Relaxed structures from a DFT study of W on Se's site in free-standing monolayer 2H-MoSe2

They can include metastable forms and reference structures, such as a clean host or a free molecule. Learned potentials proposed many of the starting structures, and made any amorphous part.

A slab (Mo36Se71W, charge +2), relaxed in r2SCAN+rVV10:
108
Lattice="19.822 0 0 -9.911 17.1663 0 0 0 19" pbc="T T F"
Se 0.006 1.905 7.693
Se 3.36 1.87 7.88
Se 16.474 1.87 7.884
Se -1.641 4.826 7.884
Se 1.652 4.827 7.882
Se 0.006 7.679 7.948
Se -8.198 16.183 7.88
Se -4.905 16.184 7.945
Se 4.916 16.184 7.948
Se 8.209 16.184 7.882
Se 6.627 1.909 7.968
Se 9.916 1.91 7.985
Se 13.206 1.909 7.97
Se 4.968 4.771 7.956
Se 8.269 4.77 7.982
Se 11.564 4.769 7.982
Se 14.864 4.77 7.957
Se -3.309 7.637 7.97
Se 3.32 7.636 7.97
Se 6.618 7.629 7.982
Se 9.916 7.627 7.986
Se 13.215 7.629 7.982
Se -4.954 10.485 7.985
Se -1.65 10.498 7.98
Se 1.662 10.498 7.98
Se 4.966 10.485 7.986
Se 8.265 10.482 7.982
Se 11.567 10.482 7.982
Se -6.599 13.334 7.968
Se -3.291 13.34 7.979
Se 0.006 13.349 7.985
Se 3.303 13.34 7.98
Se 6.61 13.335 7.97
Se 9.916 13.34 7.956
Se -1.635 16.209 7.979
Se 1.647 16.209 7.98
Mo 0.007 0.06 9.466
Mo -1.589 2.825 9.472
Mo 1.604 2.826 9.466
Mo 6.614 0 9.626
Mo 9.917 0.002 9.643
Mo 13.219 -0.001 9.627
Mo 4.939 2.855 9.598
Mo 8.261 2.863 9.64
Mo 11.571 2.863 9.641
Mo 14.893 2.855 9.6
Mo -3.285 5.702 9.6
Mo 0.005 5.736 9.561
Mo 3.295 5.701 9.6
Mo 6.608 5.717 9.635
Mo 9.916 5.722 9.645
Mo 13.225 5.717 9.635
Mo -4.953 8.575 9.641
Mo -1.649 8.58 9.627
Mo 1.66 8.58 9.628
Mo 4.964 8.575 9.642
Mo 8.266 8.579 9.646
Mo 11.566 8.58 9.645
Mo -6.608 11.442 9.64
Mo -3.302 11.439 9.643
Mo 0.006 11.44 9.643
Mo 3.314 11.439 9.644
Mo 6.619 11.442 9.642
Mo 9.916 11.447 9.635
Mo -8.262 14.323 9.598
Mo -4.952 14.3 9.625
Mo -1.648 14.303 9.642
Mo 1.659 14.303 9.643
Mo 4.963 14.3 9.628
Mo 8.273 14.323 9.6
Mo -6.587 17.155 9.557
Mo 6.598 17.156 9.561
W 0.01 1.903 11.112
Se 3.228 1.885 11.217
Se 16.603 1.887 11.219
Se -1.591 4.706 11.219
Se 1.6 4.702 11.218
Se -8.278 16.29 11.217
Se 8.291 16.292 11.218
Se 6.585 1.911 11.28
Se 9.916 1.911 11.301
Se 13.247 1.911 11.281
Se 4.94 4.753 11.271
Se 8.258 4.767 11.301
Se 11.574 4.767 11.301
Se 14.893 4.754 11.272
Se -3.29 7.601 11.281
Se 0.005 7.613 11.266
Se 3.301 7.599 11.281
Se 6.611 7.62 11.301
Se 9.917 7.627 11.307
Se 13.222 7.621 11.301
Se -4.956 10.485 11.301
Se -1.649 10.481 11.298
Se 1.66 10.481 11.298
Se 4.966 10.485 11.302
Se 8.27 10.493 11.301
Se 11.564 10.493 11.301
Se 0.005 13.349 11.301
Se -6.621 13.37 11.28
Se -3.306 13.351 11.297
Se 3.317 13.351 11.298
Se 6.633 13.37 11.281
Se 9.917 13.374 11.271
Se -4.963 16.217 11.264
Se -1.652 16.216 11.297
Se 1.662 16.216 11.298
Se 4.973 16.217 11.266

A slab (Mo36Se71W, charge +2, net moment 2 μB), relaxed in r2SCAN+rVV10:
108
Lattice="19.822 0 0 -9.911 17.1663 0 0 0 19" pbc="T T F"
Se 0.008 1.903 7.7
Se 3.377 1.866 7.827
Se 1.638 4.847 7.826
Se -8.193 16.171 7.833
Se 8.186 16.184 7.829
Se 16.537 1.928 7.912
Se -1.661 4.744 7.91
Se 4.968 4.77 7.932
Se -0.013 7.655 7.935
Se 9.917 13.34 7.934
Se -4.91 16.185 7.923
Se 4.928 16.21 7.937
Se 6.622 1.921 7.955
Se 9.921 1.915 7.977
Se 13.22 1.917 7.963
Se 8.267 4.771 7.972
Se 11.565 4.773 7.979
Se 14.864 4.77 7.961
Se -3.311 7.622 7.962
Se 3.309 7.636 7.951
Se 6.613 7.632 7.969
Se 9.916 7.627 7.979
Se 13.211 7.625 7.979
Se -4.958 10.479 7.977
Se -1.66 10.491 7.966
Se 1.652 10.498 7.96
Se 4.96 10.487 7.968
Se 8.26 10.484 7.969
Se 11.564 10.483 7.973
Se -6.615 13.333 7.957
Se -3.299 13.34 7.963
Se 3.297 13.347 7.96
Se 6.603 13.342 7.95
Se 0.001 13.351 7.969
Se -1.639 16.214 7.963
Se 1.648 16.219 7.966
Mo 0.018 0.022 9.377
Mo 1.649 2.833 9.369
Mo -1.522 2.787 9.536
Mo -0.016 5.704 9.549
Mo -6.592 17.156 9.536
Mo 6.604 0.005 9.607
Mo 9.912 0.004 9.63
Mo 13.22 0.008 9.617
Mo 16.528 0.021 9.55
Mo 4.92 2.861 9.577
Mo 8.259 2.866 9.631
Mo 11.577 2.867 9.636
Mo 14.899 2.859 9.607
Mo -3.288 5.697 9.606
Mo 3.287 5.687 9.569
Mo 6.6 5.718 9.621
Mo 9.911 5.721 9.64
Mo 13.221 5.718 9.636
Mo -1.657 8.574 9.616
Mo 1.647 8.58 9.606
Mo 4.953 8.575 9.624
Mo 8.262 8.581 9.634
Mo 11.563 8.584 9.64
Mo 14.867 8.569 9.636
Mo -3.307 11.442 9.63
Mo -0.003 11.439 9.625
Mo 3.306 11.442 9.624
Mo 6.613 11.449 9.624
Mo 13.209 11.443 9.632
Mo 9.91 11.452 9.622
Mo -8.278 14.338 9.579
Mo -4.962 14.305 9.607
Mo -1.654 14.306 9.625
Mo 1.655 14.31 9.625
Mo 4.956 14.31 9.606
Mo 8.279 14.334 9.569
W 0.506 1.627 11.236
Se 3.189 1.869 11.235
Se 16.63 1.906 11.225
Se -1.597 4.676 11.224
Se 1.577 4.658 11.169
Se -0.001 7.593 11.245
Se -4.967 16.219 11.244
Se 4.988 16.231 11.246
Se -8.289 16.337 11.241
Se 8.316 16.324 11.171
Se 6.57 1.918 11.26
Se 9.916 1.91 11.291
Se 13.25 1.909 11.281
Se 4.925 4.756 11.251
Se 8.248 4.768 11.292
Se 11.57 4.769 11.3
Se 14.894 4.753 11.279
Se -3.289 7.599 11.28
Se 3.284 7.587 11.254
Se 6.6 7.624 11.287
Se 9.911 7.629 11.3
Se 13.218 7.623 11.299
Se -4.957 10.486 11.291
Se -1.653 10.479 11.284
Se 1.652 10.48 11.279
Se 4.958 10.488 11.283
Se 8.259 10.498 11.287
Se 11.556 10.5 11.293
Se -6.636 13.379 11.261
Se -3.314 13.356 11.281
Se 0.002 13.35 11.282
Se 3.313 13.356 11.279
Se 6.633 13.387 11.255
Se 9.905 13.384 11.252
Se -1.661 16.219 11.28
Se 1.661 16.219 11.284

A slab (Mo36Se71W, net moment 2 μB), relaxed in r2SCAN+rVV10:
108
Lattice="19.822 0 0 -9.911 17.1663 0 0 0 19" pbc="T T F"
Se 1.656 4.925 7.734
Se 8.125 16.131 7.734
Se 0.058 1.874 7.835
Se 3.378 1.879 7.823
Se -8.197 16.163 7.824
Se 6.625 1.916 7.937
Se 13.235 1.912 7.942
Se 16.555 1.902 7.9
Se -1.629 4.739 7.9
Se 4.984 4.775 7.883
Se 8.291 4.76 7.928
Se -3.297 7.61 7.942
Se 6.628 7.63 7.898
Se 9.94 7.613 7.929
Se -0.019 7.675 7.895
Se 3.316 7.687 7.867
Se -1.673 10.507 7.936
Se 1.629 10.52 7.903
Se 4.943 10.498 7.888
Se 8.269 10.473 7.898
Se 11.586 10.467 7.928
Se -6.606 13.333 7.937
Se 6.563 13.312 7.867
Se 9.92 13.323 7.883
Se -0.03 13.369 7.938
Se 3.267 13.357 7.903
Se 1.627 16.223 7.936
Se 4.907 16.206 7.894
Se 9.926 1.91 7.953
Se 14.899 4.75 7.95
Se 11.595 4.757 7.95
Se 13.24 7.608 7.95
Se -4.95 10.477 7.953
Se -3.322 13.36 7.954
Se -4.959 16.215 7.95
Se -1.668 16.225 7.954
Mo 1.785 3.028 9.368
Mo 9.832 16.968 9.368
Mo 0.026 5.74 9.515
Mo 3.313 5.769 9.496
Mo 1.655 8.606 9.545
Mo 4.963 8.597 9.544
Mo 6.599 11.431 9.544
Mo 4.937 14.291 9.545
Mo 8.223 14.274 9.496
Mo 6.604 17.134 9.514
Mo 3.271 0.02 9.571
Mo 6.588 0.017 9.607
Mo 9.901 0.005 9.608
Mo -1.551 2.803 9.551
Mo 14.917 2.835 9.59
Mo 4.94 2.875 9.553
Mo 8.267 2.868 9.6
Mo 11.586 2.856 9.609
Mo -3.256 5.692 9.59
Mo 6.622 5.727 9.558
Mo 9.931 5.715 9.595
Mo 13.245 5.705 9.611
Mo -4.939 8.566 9.609
Mo -1.652 8.592 9.584
Mo 8.272 8.576 9.565
Mo 11.579 8.57 9.595
Mo -3.313 11.45 9.609
Mo 9.914 11.429 9.558
Mo 13.213 11.434 9.6
Mo -0.012 11.456 9.585
Mo 3.293 11.45 9.557
Mo -4.98 14.314 9.607
Mo -1.672 14.317 9.609
Mo 1.636 14.31 9.585
Mo 11.542 14.312 9.553
Mo 3.296 17.162 9.584
W 0.508 1.614 10.923
Se 3.214 1.942 11.237
Se 6.579 1.939 11.244
Se 16.635 1.852 11.215
Se -1.545 4.695 11.215
Se 1.669 4.798 11.151
Se 4.939 4.802 11.186
Se 8.258 4.781 11.243
Se 0.019 7.626 11.202
Se 3.31 7.641 11.19
Se 6.607 7.636 11.212
Se 9.914 7.628 11.243
Se 1.654 10.493 11.222
Se 4.953 10.492 11.208
Se 8.253 10.488 11.212
Se 11.551 10.486 11.243
Se 3.302 13.349 11.222
Se 6.6 13.341 11.19
Se 9.874 13.35 11.186
Se -6.65 13.361 11.245
Se -4.997 16.237 11.249
Se 4.968 16.197 11.202
Se 8.242 16.183 11.151
Se -8.334 16.275 11.237
Se 9.918 1.914 11.263
Se 13.257 1.894 11.253
Se 14.92 4.737 11.253
Se 11.583 4.762 11.264
Se -3.27 7.6 11.253
Se 13.23 7.615 11.264
Se -4.957 10.481 11.263
Se -1.65 10.492 11.252
Se -3.325 13.361 11.266
Se -0.008 13.356 11.251
Se -1.671 16.227 11.266
Se 1.652 16.21 11.252

A slab (Mo36Se71W), relaxed in r2SCAN+rVV10:
108
Lattice="19.822 0 0 -9.911 17.1663 0 0 0 19" pbc="T T F"
Se 1.684 5.002 7.708
Se 8.073 16.068 7.708
Se 3.397 1.893 7.865
Se 16.569 1.89 7.94
Se -1.611 4.734 7.94
Se 5.003 4.797 7.902
Se 6.639 7.635 7.914
Se -0.02 7.693 7.915
Se 3.327 7.73 7.871
Se 1.618 10.534 7.914
Se 4.936 10.502 7.896
Se 8.27 10.46 7.914
Se 6.532 13.281 7.871
Se 9.91 13.296 7.902
Se 3.249 13.359 7.914
Se -8.2 16.139 7.865
Se 4.891 16.198 7.915
Se 6.625 1.93 7.967
Se 9.929 1.913 7.978
Se 13.239 1.907 7.967
Se 14.919 4.738 7.988
Se 8.305 4.761 7.952
Se 11.61 4.752 7.978
Se -3.292 7.609 7.967
Se 9.953 7.605 7.952
Se 13.252 7.597 7.978
Se -4.951 10.472 7.978
Se -1.681 10.515 7.956
Se 11.593 10.454 7.952
Se -6.618 13.325 7.967
Se -3.335 13.364 7.979
Se -0.045 13.377 7.955
Se -4.963 16.217 7.966
Se -1.678 16.234 7.979
Se 1.617 16.226 7.956
Se 0.111 1.843 8.081
Mo 1.859 3.188 9.382
Mo 9.732 16.824 9.382
Mo 0.063 5.763 9.536
Mo 3.34 5.829 9.508
Mo 8.185 14.22 9.508
Mo 6.604 17.091 9.535
Mo 3.3 0.002 9.607
Mo 6.577 0.023 9.633
Mo 9.896 0.008 9.632
Mo -1.587 2.824 9.613
Mo 14.921 2.813 9.621
Mo 4.95 2.907 9.581
Mo 8.275 2.871 9.628
Mo 11.593 2.851 9.637
Mo -3.235 5.7 9.621
Mo 6.638 5.738 9.578
Mo 9.944 5.711 9.621
Mo 13.259 5.697 9.64
Mo -4.932 8.562 9.637
Mo -1.654 8.604 9.607
Mo 1.66 8.627 9.558
Mo 4.97 8.613 9.557
Mo 8.28 8.571 9.583
Mo 11.589 8.56 9.621
Mo 6.589 11.417 9.557
Mo 9.913 11.41 9.578
Mo 13.214 11.426 9.628
Mo -3.318 11.453 9.632
Mo -0.021 11.465 9.603
Mo 3.285 11.455 9.57
Mo -4.99 14.321 9.632
Mo -1.683 14.323 9.63
Mo 1.623 14.312 9.603
Mo 4.922 14.276 9.558
Mo 11.52 14.287 9.581
Mo 3.285 17.158 9.607
W 0.626 1.546 10.648
Se 4.95 4.836 11.205
Se 1.713 4.876 11.194
Se 0.028 7.648 11.22
Se 6.613 7.646 11.229
Se 3.322 7.683 11.211
Se 1.648 10.507 11.239
Se 4.945 10.497 11.225
Se 8.248 10.477 11.229
Se 3.287 13.347 11.239
Se 6.57 13.31 11.211
Se 9.85 13.323 11.205
Se 8.196 16.106 11.194
Se 4.953 16.179 11.22
Se 16.632 1.819 11.252
Se 9.922 1.913 11.29
Se 13.257 1.883 11.283
Se 3.209 1.956 11.253
Se 6.579 1.95 11.269
Se -1.518 4.714 11.252
Se 14.939 4.726 11.278
Se 8.268 4.786 11.269
Se 11.595 4.757 11.292
Se -3.261 7.605 11.283
Se 9.921 7.624 11.266
Se 13.24 7.608 11.292
Se -4.955 10.478 11.29
Se -1.652 10.501 11.275
Se 11.552 10.474 11.269
Se -6.659 13.354 11.268
Se -3.334 13.364 11.289
Se -0.018 13.362 11.271
Se -4.991 16.233 11.289
Se -1.678 16.233 11.289
Se 1.643 16.207 11.275
Se -8.348 16.27 11.253

A slab (Mo36Se71W, net moment 2 μB), relaxed in r2SCAN+rVV10:
108
Lattice="19.822 0 0 -9.911 17.1663 0 0 0 19" pbc="T T F"
Se -0.015 1.9 7.732
Se 3.357 1.861 7.829
Se 1.635 4.836 7.828
Se -8.219 16.171 7.84
Se 6.618 1.909 7.933
Se 13.212 1.911 7.941
Se 16.5 1.901 7.866
Se -1.668 4.807 7.852
Se 4.947 4.764 7.925
Se 14.853 4.771 7.921
Se -3.314 7.642 7.921
Se 3.308 7.635 7.936
Se 13.206 7.628 7.943
Se -0.006 7.678 7.898
Se -4.956 10.487 7.937
Se -1.65 10.505 7.932
Se 1.66 10.504 7.941
Se 11.557 10.483 7.942
Se -6.598 13.33 7.918
Se -3.287 13.343 7.931
Se 9.906 13.34 7.92
Se 0.011 13.357 7.944
Se 3.309 13.353 7.949
Se 6.61 13.35 7.943
Se -4.911 16.182 7.898
Se -1.634 16.212 7.939
Se 1.656 16.216 7.948
Se 4.947 16.209 7.929
Se 8.234 16.201 7.855
Se 9.914 1.91 7.953
Se 8.253 4.766 7.953
Se 11.554 4.767 7.951
Se 6.602 7.626 7.953
Se 9.902 7.625 7.954
Se 4.959 10.491 7.955
Se 8.252 10.484 7.951
Mo 0.032 0.023 9.448
Mo 1.618 2.839 9.395
Mo 16.533 0.014 9.548
Mo -1.607 2.864 9.47
Mo -0.023 5.748 9.521
Mo -6.594 17.134 9.517
Mo 9.916 0.001 9.607
Mo 13.224 0.005 9.598
Mo 4.926 2.844 9.56
Mo 8.252 2.858 9.607
Mo 11.568 2.862 9.609
Mo 14.89 2.864 9.571
Mo -3.303 5.72 9.558
Mo 3.273 5.701 9.561
Mo 6.59 5.712 9.603
Mo 9.904 5.719 9.612
Mo 13.213 5.72 9.597
Mo -1.656 8.592 9.577
Mo 1.647 8.586 9.584
Mo 4.949 8.578 9.608
Mo 8.253 8.579 9.612
Mo 11.558 8.581 9.605
Mo 14.865 8.581 9.593
Mo -3.302 11.444 9.593
Mo 0.003 11.447 9.598
Mo 3.308 11.448 9.608
Mo 6.611 11.45 9.61
Mo 9.909 11.445 9.596
Mo 13.214 11.441 9.592
Mo -8.256 14.304 9.554
Mo -4.948 14.295 9.575
Mo -1.647 14.305 9.597
Mo 1.659 14.309 9.606
Mo 4.965 14.313 9.599
Mo 8.275 14.331 9.57
Mo -3.301 17.161 9.582
W 0.178 1.946 11.206
Se 3.184 1.864 11.165
Se 6.57 1.902 11.239
Se 13.25 1.915 11.25
Se 16.623 1.921 11.197
Se -1.618 4.72 11.185
Se 1.551 4.679 11.163
Se 4.912 4.743 11.231
Se 14.887 4.764 11.234
Se -3.296 7.613 11.234
Se -0.01 7.62 11.221
Se 3.279 7.596 11.24
Se -1.653 10.487 11.249
Se -6.616 13.364 11.232
Se -3.306 13.351 11.248
Se 6.634 13.382 11.249
Se 9.918 13.374 11.231
Se -4.967 16.208 11.216
Se 4.989 16.234 11.238
Se -8.28 16.264 11.18
Se 8.326 16.311 11.194
Se 9.911 1.908 11.265
Se 8.243 4.763 11.265
Se 11.567 4.768 11.264
Se 6.594 7.618 11.265
Se 9.908 7.628 11.268
Se 13.219 7.627 11.256
Se -4.955 10.489 11.25
Se 1.651 10.485 11.255
Se 4.956 10.49 11.266
Se 8.262 10.496 11.264
Se 11.563 10.496 11.255
Se 0.003 13.353 11.258
Se 3.316 13.36 11.262
Se -1.657 16.214 11.253
Se 1.664 16.219 11.262

A slab (Mo36Se71W, charge +1, net moment 1 μB), relaxed in r2SCAN+rVV10:
108
Lattice="19.822 0 0 -9.911 17.1663 0 0 0 19" pbc="T T F"
Se -0.003 1.905 7.7
Se 16.441 1.867 7.825
Se -1.631 4.849 7.831
Se -8.179 16.189 7.831
Se 8.186 16.165 7.825
Se 3.289 1.924 7.918
Se 1.659 4.747 7.918
Se 14.861 4.77 7.938
Se 0.015 7.657 7.939
Se 9.91 13.345 7.937
Se -4.923 16.211 7.939
Se 4.906 16.183 7.923
Se 6.601 1.918 7.97
Se 9.903 1.915 7.98
Se 13.199 1.919 7.957
Se 4.961 4.771 7.963
Se 8.258 4.771 7.983
Se 11.557 4.771 7.976
Se -3.306 7.638 7.953
Se 3.31 7.618 7.97
Se 6.61 7.626 7.983
Se 9.909 7.628 7.983
Se 13.213 7.631 7.973
Se -4.956 10.489 7.972
Se -1.65 10.497 7.966
Se 1.659 10.493 7.971
Se 4.959 10.479 7.979
Se 8.259 10.483 7.975
Se 11.564 10.487 7.972
Se -6.6 13.344 7.953
Se -3.296 13.349 7.966
Se 3.297 13.338 7.966
Se 6.61 13.332 7.957
Se 0.001 13.352 7.973
Se -1.646 16.217 7.971
Se 1.637 16.213 7.967
Mo 19.795 0.017 9.368
Mo 18.172 2.828 9.368
Mo 1.529 2.79 9.547
Mo 6.592 17.157 9.529
Mo 3.308 0.022 9.554
Mo 6.605 0.006 9.62
Mo 9.91 0.005 9.633
Mo 13.215 0.003 9.608
Mo 4.924 2.867 9.611
Mo 8.25 2.865 9.638
Mo 11.566 2.865 9.633
Mo 14.902 2.856 9.578
Mo -3.281 5.694 9.571
Mo 0.022 5.714 9.554
Mo 3.293 5.691 9.61
Mo 6.602 5.718 9.638
Mo 9.912 5.723 9.642
Mo 13.224 5.717 9.623
Mo -4.951 8.577 9.626
Mo -1.645 8.576 9.609
Mo 1.657 8.578 9.62
Mo 4.954 8.572 9.638
Mo 8.261 8.583 9.641
Mo 11.564 8.583 9.636
Mo -3.303 11.444 9.627
Mo 0.003 11.442 9.629
Mo 3.308 11.44 9.633
Mo 6.613 11.443 9.632
Mo -6.61 11.45 9.626
Mo 9.912 11.454 9.622
Mo -8.271 14.337 9.57
Mo -4.958 14.313 9.609
Mo -1.652 14.308 9.629
Mo 1.655 14.307 9.628
Mo 4.959 14.303 9.607
Mo 8.273 14.337 9.577
W -0.455 1.644 11.211
Se 3.2 1.905 11.231
Se 16.637 1.871 11.224
Se -1.575 4.656 11.164
Se 1.599 4.679 11.231
Se 14.904 4.754 11.249
Se 9.918 13.39 11.248
Se 4.97 16.22 11.24
Se -8.318 16.334 11.164
Se 8.288 16.333 11.224
Se 6.573 1.911 11.28
Se 9.91 1.911 11.292
Se 13.253 1.915 11.261
Se 4.933 4.755 11.283
Se 8.254 4.767 11.299
Se 11.576 4.769 11.292
Se -3.283 7.588 11.257
Se 0.004 7.597 11.251
Se 3.29 7.597 11.28
Se 6.605 7.625 11.299
Se 9.915 7.631 11.3
Se 13.224 7.623 11.286
Se -4.955 10.49 11.284
Se -1.651 10.478 11.28
Se 1.653 10.481 11.286
Se 4.959 10.487 11.292
Se 8.266 10.501 11.292
Se 11.563 10.501 11.286
Se -6.632 13.389 11.257
Se -3.313 13.358 11.28
Se 0.002 13.352 11.285
Se 3.315 13.355 11.281
Se 6.634 13.38 11.26
Se -4.981 16.231 11.251
Se -1.659 16.218 11.286
Se 1.661 16.219 11.281

A slab (Mo36Se71W, charge +1, net moment 1 μB), relaxed in r2SCAN+rVV10:
108
Lattice="19.822 0 0 -9.911 17.1663 0 0 0 19" pbc="T T F"
Se 0.033 1.889 7.714
Se 3.375 1.876 7.837
Se 1.647 4.898 7.76
Se -8.198 16.17 7.838
Se 8.143 16.152 7.761
Se 16.557 1.91 7.921
Se -1.635 4.733 7.92
Se 4.982 4.77 7.899
Se 8.288 4.764 7.949
Se 6.627 7.629 7.922
Se -0.019 7.679 7.898
Se 3.315 7.669 7.893
Se -1.673 10.504 7.949
Se 1.635 10.515 7.919
Se 4.95 10.493 7.911
Se 8.27 10.475 7.922
Se 11.581 10.469 7.95
Se 6.578 13.322 7.892
Se 9.923 13.329 7.9
Se -0.025 13.366 7.949
Se 3.273 13.353 7.918
Se -4.943 16.206 7.95
Se 1.63 16.224 7.949
Se 4.902 16.204 7.897
Se 6.626 1.918 7.951
Se 9.926 1.915 7.968
Se 13.235 1.918 7.958
Se 11.59 4.763 7.97
Se 14.891 4.754 7.962
Se -3.303 7.607 7.959
Se 9.936 7.616 7.952
Se 13.233 7.61 7.97
Se -4.956 10.475 7.969
Se -6.609 13.332 7.952
Se -3.319 13.354 7.965
Se -1.661 16.224 7.964
Mo 1.688 2.949 9.358
Mo 9.85 17.094 9.36
Mo -1.483 2.764 9.55
Mo 0.018 5.746 9.52
Mo 3.3 5.736 9.515
Mo 8.245 14.3 9.514
Mo 6.594 17.138 9.52
Mo 3.282 0.014 9.563
Mo 6.591 0.015 9.616
Mo 9.904 0.008 9.622
Mo 14.92 2.845 9.604
Mo 4.933 2.874 9.567
Mo 8.265 2.868 9.619
Mo 11.585 2.859 9.627
Mo -3.263 5.683 9.604
Mo 6.615 5.724 9.582
Mo 9.927 5.718 9.619
Mo 13.243 5.706 9.631
Mo -4.943 8.565 9.627
Mo -1.651 8.586 9.596
Mo 1.651 8.597 9.56
Mo 4.961 8.588 9.568
Mo 8.27 8.578 9.591
Mo 11.575 8.572 9.619
Mo -3.314 11.447 9.622
Mo 3.298 11.447 9.575
Mo 6.605 11.436 9.568
Mo 9.913 11.438 9.582
Mo 13.211 11.438 9.619
Mo -0.01 11.452 9.598
Mo -4.977 14.313 9.617
Mo -1.669 14.315 9.62
Mo 1.64 14.31 9.598
Mo 4.942 14.299 9.559
Mo 11.54 14.322 9.568
Mo 3.301 17.164 9.596
W 0.503 1.619 11.065
Se 1.631 4.758 11.143
Se 8.256 16.234 11.142
Se 3.188 1.933 11.218
Se 16.649 1.851 11.212
Se -1.537 4.683 11.213
Se 4.93 4.792 11.209
Se 0.016 7.624 11.218
Se 3.299 7.621 11.205
Se 6.603 7.633 11.238
Se 1.655 10.489 11.237
Se 4.954 10.491 11.229
Se 8.254 10.493 11.238
Se 3.306 13.349 11.237
Se 6.612 13.359 11.205
Se 9.877 13.364 11.21
Se 4.967 16.201 11.218
Se -8.341 16.308 11.22
Se 6.575 1.934 11.258
Se 9.919 1.913 11.281
Se 13.261 1.895 11.266
Se 14.92 4.738 11.276
Se 8.254 4.78 11.266
Se 11.581 4.763 11.286
Se -3.27 7.595 11.267
Se 9.912 7.63 11.269
Se 13.229 7.617 11.286
Se -4.957 10.482 11.281
Se -1.649 10.488 11.264
Se 11.551 10.49 11.266
Se -6.647 13.369 11.258
Se -3.322 13.359 11.278
Se -0.005 13.354 11.263
Se -4.991 16.234 11.255
Se -1.667 16.225 11.277
Se 1.655 16.212 11.264

A slab (Mo36Se71W, charge +1, net moment 1 μB), relaxed in r2SCAN+rVV10:
108
Lattice="19.822 0 0 -9.911 17.1663 0 0 0 19" pbc="T T F"
Se 1.674 4.978 7.713
Se 8.085 16.088 7.71
Se 3.419 1.882 7.803
Se -8.18 16.129 7.804
Se 16.548 1.902 7.923
Se -1.633 4.744 7.923
Se 5.005 4.794 7.89
Se 8.305 4.761 7.943
Se 6.639 7.634 7.907
Se 9.949 7.608 7.946
Se -0.023 7.68 7.919
Se 3.327 7.718 7.866
Se 1.623 10.526 7.915
Se 4.94 10.499 7.894
Se 8.271 10.461 7.907
Se 11.592 10.456 7.943
Se -6.609 13.318 7.95
Se 6.541 13.287 7.865
Se 9.913 13.297 7.89
Se 3.258 13.358 7.915
Se 4.898 16.206 7.918
Se 6.637 1.926 7.95
Se 9.93 1.912 7.973
Se 13.23 1.912 7.964
Se 14.899 4.75 7.978
Se 11.6 4.756 7.971
Se -3.3 7.613 7.963
Se 13.244 7.604 7.971
Se -4.95 10.473 7.972
Se -1.676 10.508 7.955
Se -3.325 13.358 7.971
Se -0.035 13.372 7.955
Se -4.949 16.21 7.952
Se -1.668 16.228 7.971
Se 1.624 16.224 7.955
Se 0.091 1.854 8.053
Mo 1.899 3.127 9.342
Mo 9.797 16.819 9.34
Mo 0.034 5.737 9.534
Mo 3.336 5.809 9.499
Mo 8.199 14.234 9.497
Mo 6.61 17.128 9.533
Mo 3.282 0.016 9.566
Mo 6.582 0.023 9.618
Mo 9.9 0.007 9.629
Mo -1.614 2.838 9.608
Mo 14.909 2.83 9.616
Mo 4.95 2.889 9.561
Mo 8.273 2.871 9.62
Mo 11.587 2.856 9.633
Mo -3.255 5.7 9.616
Mo 6.636 5.734 9.57
Mo 9.938 5.714 9.616
Mo 13.246 5.704 9.636
Mo -4.939 8.566 9.633
Mo -1.656 8.596 9.607
Mo 1.663 8.612 9.558
Mo 4.97 8.605 9.553
Mo 8.278 8.573 9.578
Mo 11.584 8.565 9.616
Mo 6.596 11.42 9.552
Mo 9.915 11.415 9.57
Mo 13.213 11.428 9.62
Mo -3.316 11.45 9.629
Mo -0.016 11.458 9.603
Mo 3.291 11.451 9.569
Mo -4.988 14.317 9.618
Mo -1.678 14.32 9.626
Mo 1.632 14.312 9.603
Mo 4.935 14.28 9.557
Mo 11.534 14.298 9.56
Mo 3.289 17.163 9.607
W 0.537 1.595 10.663
Se 3.198 1.939 11.234
Se 1.707 4.834 11.164
Se 4.95 4.819 11.192
Se 0.026 7.632 11.216
Se 6.613 7.641 11.225
Se 3.323 7.663 11.206
Se 1.654 10.497 11.238
Se 4.952 10.492 11.221
Se 8.253 10.481 11.225
Se 3.298 13.346 11.238
Se 6.587 13.317 11.206
Se 9.864 13.332 11.191
Se 8.227 16.131 11.165
Se 4.965 16.188 11.216
Se -8.341 16.294 11.231
Se 16.611 1.838 11.256
Se 6.578 1.946 11.258
Se 9.918 1.914 11.287
Se 13.25 1.89 11.281
Se -1.546 4.721 11.256
Se 14.918 4.739 11.278
Se 8.264 4.785 11.264
Se 11.584 4.762 11.29
Se -3.271 7.608 11.281
Se 9.917 7.627 11.263
Se 13.231 7.615 11.29
Se -4.958 10.482 11.287
Se -1.651 10.496 11.274
Se 11.551 10.48 11.264
Se -6.657 13.36 11.258
Se -3.333 13.365 11.282
Se -0.013 13.359 11.269
Se -5.002 16.24 11.259
Se -1.678 16.231 11.283
Se 1.647 16.208 11.275
